a bilayer of MoSiGeN4 (N-Si-N-Mo-N-Ge-N from the bottom) on WSi2N4 midway between AbBcBbA BcCaCcB and AbBcBbA CaAbAaC stacking (sites lettered from the bottom, anions in capitals, strained to a common lattice) was studied in rev-vdW-DF2 (remark: not checked against measurements), where its energy relative to AbBcBbA BcCaCcB stacking equals 12.35 meV per unit cell, its interlayer spacing between the facing atomic planes equals 3.082 Å and its electrostatic potential step (vacuum above minus below) equals -569.5 mV. Within optB86b-vdW, a bilayer of WSiGeN4 (N-Si-N-W-N-Ge-N from the bottom) in AbBcBbA AbBcBbA stacking (sites lettered from the bottom, anions in capitals) (remark: not checked against measurements) is found to have an energy relative to AbBcBbA BcCaCcB stacking of 60.79 meV per unit cell, an interlayer spacing between the facing atomic planes of 3.449 Å and an electrostatic potential step (vacuum above minus below) of -985.4 mV.